{"compound": "FeMo2", "space_group": "Fmmm", "system": "(001) slab, t_film = 19.3 Å", "method": "EAM (force field)", "surface energy [J/m²]": 2.4}